Computed values

Within DFT-HSE06, C substituting for O in a TiN(001)/monoclinic HfO2(010)/TiN(001) stack carrying 3.7 extra O atoms per nm² (interface 1, m-HfO2 side, 9.9 Å from the electrode's surface plane, site bonded to 3 Hf, 9.4×10¹³ /cm²) (remark: one site in one model; not checked against measurements) is found to have a formation energy E_form at the metal electrode's Fermi level (chemical potentials from graphite and the O2 molecule) of 8.86 eV.